DFT results

With HSE06, we obtain for interstitial Ta in InAl3As4 [P-43m] (an ordered alloy) a r$_{min}$(Ta–Al), charge state q = +2 of 2.71 Å, a r$_{min}$(Ta–Al), charge state q = +1 of 2.62 Å, a r$_{min}$(Ta–Al), charge state q = 0 of 2.63 Å and a r$_{min}$(Ta–Al), charge state q = -1 of 2.60 Å.